[HSE06] InAgTe2O8 in C2/m, +1.5% biaxial strain in the (001) plane: lowest zone-center optical phonon frequency (negative if imaginary) = 34.14 cm⁻¹
[PET-OMat-S (machine-learned potential)] InSbSnS in R3m: volume per atom = 31.9 Å³/atom
[vdW-DF-cx] CuPt2Ir in Pmmm (remark: without LO-TO splitting): ω_max(Γ) = 200 cm⁻¹
[r2SCAN+rVV10] ZnNi2Sc in Immm: volume per atom = 13.2 Å³/atom
[TASK] Sr3Mg3As4P2 in P-62m (remark: doubtful): average DOS within approximately ±0.4 eV of the Fermi level = 0.063 states/eV per atom
[PBEsol] Ca2ZnNi2 in Immm, +1.6% biaxial strain in the (100) plane: lowest zone-center optical phonon frequency (negative if imaginary) = 119.0 cm⁻¹
[MS-PBEl] AuSr2O4 in I4/mmm: enthalpy of formation = -1.62 eV/atom
[PET-OMAD-S (machine-learned potential)] Pb2Zn3S2Se3 in R3m, on the lattice of Hg2Zn3S2Se3: lowest zone-center optical phonon frequency (negative if imaginary) = -54.68 cm⁻¹
[PBEsol] Ag3Zn in Pmmm: bulk resistivity at room temperature = 3.8 μΩ cm
[r2SCAN] RuWVTa in P4mm (remark: without LO-TO splitting): ω_max(Γ) = 308 cm⁻¹
[LDA] RbCsSbF5 in Amm2: volume per atom = 18.6 Å³/atom
[PBEsol] Pd2NiNa2 in C2/m: average nearest-neighbor distance around Ni (CN = 4) = 2.424 Å